ωB97X-D3(BJ) run on gaseous NCl2⁺, singlet, cation of: nitrogen dichloride finished: harmonic wavenumber (mode 1 of 3 in ascending order) = 390 cm-1, harmonic wavenumber (mode 2 of 3 in ascending order) = 836 cm-1, harmonic wavenumber (mode 3 of 3 in ascending order) = 974 cm-1
PBEsol at r2SCAN's lattice run on α-quartz SiO2 in P3221, vacancy of Si next to interstitial H, charge -3, C1 symmetry, local vibrational mode: the 2nd highest of 3, a bend or wag of H across its bond to O (remark: may depend on the cell's size and k-points; may lie within the host's longitudinal optical band) finished: harmonic wavenumber = 1244 cm-1
DFT-PBEsol run on hydroxylated α-Al2O3(0001) slab bearing 15.3 bridging OH per square nanometer of surface, band of the O-H stretch of OH bonded to two Al (the lower in wavenumber of 2 such; 2 modes per cell) at the reacting site before the step O-H* + HfCl4 → O-HfCl3* + HCl, cell area 1.4 nm² (remark: such values missed their lab check in r2SCAN+rVV10) finished: harmonic wavenumber (intensity-weighted mean) = 3674 cm-1
ωB97X-D3(BJ) run on gaseous BHCl, name: chlorohydridoboron finished: harmonic wavenumber (mode 1 of 3 in ascending order) = 850 cm-1, harmonic wavenumber (mode 2 of 3 in ascending order) = 916 cm-1, harmonic wavenumber (mode 3 of 3 in ascending order) = 2648 cm-1
PBEsol at r2SCAN's lattice run on wurtzite gallium nitride, Li_Ga-Ge_Ga complex, charge -1, Cs symmetry, local vibrational mode: the highest of 8, mostly of atoms other than the defect's Li (remark: may lie within the host's longitudinal optical band) finished: harmonic wavenumber = 753 cm-1
rev-vdW-DF2 run on β-Si3N4(0001) functionalized with NH2 at 6.0/nm² and NH at 6.0/nm², band of the symmetric Si-Cl stretch of Cl bonded to Si (mixed with the skeletal bend at Si bonded to C, two Cl and N; one mode per cell) at the reacting site after the step N-H* + Si(nPr)Cl3 → N-Si(nPr)Cl2* + HCl, cell area 1.5 nm² (remark: such values missed their lab check in r2SCAN+rVV10; the product may have lower forms; less sure, as it couples to atoms that were held) finished: harmonic wavenumber = 469 cm-1
RPBE at r2SCAN's lattice run on HfZrO4 in Pc, interstitial H, polar orthorhombic phase, Hf and Zr in alternate (001) planes, charge +1, C1 symmetry, local vibrational mode: the highest of 3, mainly a stretch of O-H finished: harmonic wavenumber = 3474 cm-1
DFT-PBEsol run on Si(100)-(2×1), with one H on each dimer atom, band of the Si-H stretch of SiH bonded to three Si (3 modes per cell) at the reacting site before the step Si-H* + Si(nPr)Cl3 → Si-Si(nPr)Cl2* + HCl, 1.2 nm² cell finished: harmonic wavenumber (intensity-weighted mean) = 2097 cm-1
RPBE run on molybdenite (molybdenum disulfide) in P6_3/mmc, No. 194, H_i-H_i complex, 2H polytype, at the measured lattice, charge 0, Ci symmetry, local vibrational mode: the highest of 4, mainly a stretch of H-H finished: harmonic wavenumber = 4032 cm-1
RPBE at r2SCAN's lattice run on C-type yttrium oxide, V_Y-Al_Y complex, charge -3, C1 symmetry, local vibrational mode: the 2nd highest of 2 found about its light atoms, mostly of atoms other than the defect's Al (remark: its lab check passed, but had no case like this) finished: harmonic wavenumber = 675 cm-1
ωB97X-D3(BJ) run on gaseous BOCl2, name: dichlorooxoboron finished: harmonic wavenumber (mode 1 of 6 in ascending order) = 250 cm-1, harmonic wavenumber (mode 2 of 6 in ascending order) = 251 cm-1, harmonic wavenumber (mode 3 of 6 in ascending order) = 496 cm-1, harmonic wavenumber (mode 4 of 6 in ascending order) = 564 cm-1, harmonic wavenumber (mode 5 of 6 in ascending order) = 969 cm-1, harmonic wavenumber (mode 6 of 6 in ascending order) = 1330 cm-1
r2SCAN+rVV10 run on otherwise H-covered 4H-SiC(11-20), band of the bend of SiH bonded to three C (mixed with the motion of the slab's own bonds; skeletal bend at C bonded to four Si; the 3rd highest in wavenumber of 3 such; one mode per cell) at the reacting site after the step SiH4(g) → SiH3* + H* (at two bonded surface atoms (bare Si and bare C)), 1.1 nm² cell (remark: the product may have lower forms; less sure, as it couples to atoms that were held) finished: harmonic wavenumber = 732 cm-1
HSE06 at r2SCAN's lattice run on hafnon (hafnium silicate), P_Si-Al_Si complex, charge 0, Cs symmetry, local vibrational mode: the only one (remark: its lab check passed, but had no case like this; may lie within the host's longitudinal optical band) finished: harmonic wavenumber = 1149 cm-1
RPBE run on diamond-cubic germanium, H_i-In_Ge complex, at the measured lattice, charge 0, Cs symmetry, local vibrational mode: the 3rd highest of 3, a bend or wag of H across its bonds to Ge and In (remark: the cell may be too small) finished: harmonic wavenumber (64-site cell, one k-point) = 379 cm-1
ωB97X-D3(BJ) run on gaseous ScH2, name: scandium dihydride finished: harmonic wavenumber (mode 1 of 3 in ascending order) = 471 cm-1, harmonic wavenumber (mode 2 of 3 in ascending order) = 1481 cm-1, harmonic wavenumber (mode 3 of 3 in ascending order) = 1505 cm-1
r2SCAN+rVV10 run on hydroxylated monoclinic HfO2(-111) slab carrying 2.3 bridging and 2.3 terminal OH groups per square nanometer, gain peak (mostly the O-H stretch of hydrogen-bonded OH bonded to two Hf) in the infrared difference spectrum (after less before, reacting groups only, field normal to the surface, 20 cm-1 line width) of the step O-H* + SiMe3(NMe2) → O-SiMe3* + HNMe2, cell area 1.3 nm² (remark: such values missed their lab check in r2SCAN+rVV10; the product may have lower forms) finished: harmonic wavenumber = 3254 cm-1
DFT (r2SCAN) run on IGZO (InGaZnO4) in P2/m, No. 10, Si_Ga-Li_Zn complex, Ga and Zn ordered in rows, charge 0, C1 symmetry, local vibrational mode: the 4th highest of 4 (remark: its lab check passed, but had no case like this) finished: harmonic wavenumber = 781 cm-1, harmonic wavenumber (³⁰Si in place of ²⁸Si at the defect's Si) = 774 cm-1
rev-vdW-DF2 run on hydroxylated m-ZrO2(-111) with 4.5 bridging OH/nm², band of the O-H stretch of OH bonded to two Zr (the higher in wavenumber of 2 such; one mode per cell) at the reacting site after the step O-H* + MoO2Cl2 → O-MoO2Cl* + HCl, cell area 1.3 nm² (remark: such values missed their lab check in r2SCAN+rVV10; the product may have lower forms) finished: harmonic wavenumber = 3703 cm-1
ωB97X-D3(BJ) run on gaseous TeF2, name: tellurium difluoride finished: harmonic wavenumber (mode 1 of 3 in ascending order) = 211 cm-1, harmonic wavenumber (mode 2 of 3 in ascending order) = 643 cm-1, harmonic wavenumber (mode 3 of 3 in ascending order) = 664 cm-1
RPBE at r2SCAN's lattice run on hexagonal lanthanum oxide, H_i-N_O complex, charge 0, at a 6-fold site of O, C3v symmetry, local vibrational mode: the highest of 2, mainly a stretch of N-H finished: harmonic wavenumber = 3309 cm-1
rev-vdW-DF2 run on bare AlN(10-10), band of the rock of CH3 bonded to N (mixed with the umbrella of CH3 bonded to Si; the highest in wavenumber of 4 such; one mode per cell) at the reacting site after the step SiMe3(NMe2) → SiMe3* + NMe2*, cell area 0.9 nm² (remark: the product may have lower forms) finished: harmonic wavenumber = 1225 cm-1
HSE06 at r2SCAN's lattice run on cuprite (cuprous oxide), N_O-N_O complex, charge -1, D2d symmetry, local vibrational mode: the highest of 3, 2-fold degenerate (remark: its lab check passed, but had no case like this) finished: harmonic wavenumber = 704 cm-1
DFT (r2SCAN) run on rutile tin dioxide, H_i-V_Sn complex, charge -3, C1 but nearly Cs symmetry, local vibrational mode: the 3rd highest of 3 found about its light atoms, mostly of atoms other than the defect's H, in a phonon gap (remark: its lab check passed, but had no case like this; further local modes may be missing) finished: harmonic wavenumber = 419 cm-1, harmonic wavenumber (D in place of the defect's H) = 413 cm-1
DFT-PBEsol run on bare Ru(0001), band of the symmetric Ru-N stretch of NH2 bonded to two Ru (mixed with the skeletal bend at Ru bonded to N and 9 Ru; one mode per cell) at the reacting site after the step NH3 → NH2* + H* (NH3 dissociates at a bond to H), 1.0 nm² cell (remark: such values missed their lab check in r2SCAN+rVV10; the product may have lower forms) finished: harmonic wavenumber = 525 cm-1
DFT (r2SCAN) run on 3C-gallium phosphide, H_i-V_Ga complex, charge 0, C3v symmetry, local vibrational mode: the highest of 2, mainly a stretch of P-H (remark: a nearby empty level may soften the modes too much) finished: harmonic wavenumber = 2391 cm-1, harmonic wavenumber (64-site cell, one k-point) = 2355 cm-1, harmonic wavenumber (D in place of the defect's H) = 1717 cm-1